hybrid DFT (HSE06) predicts that a random substitutional alloy of In₂.₁₆₇Sc₃.₈₃₃WO₁₂ [R3̄, no. 148] has a calculated energy gap of 4.56 eV. hybrid DFT (HSE06) gives a random substitutional alloy of Zn₀.₇₅Mn₀.₂₅V₂O₄ [I4₁/a, no. 88] a calculated energy gap of 2.67 eV. hybrid DFT (HSE06) predicts that a random substitutional alloy of Hf₀.₃₇Zr₀.₆₃Se₂ [P3̄m1, no. 164] has a calculated energy gap of 1.02 eV. r2SCAN+U+rVV10 predicts that Ag₂MnCl₆ [R3̄, no. 148] has a calculated energy gap of 0.46 eV.